Calculated properties

Calculations on Al2 Li2 S1 Se3 (C2) with PET-OMAD-S (machine-learned potential) yield a volume of 22.0 Å^3/atom.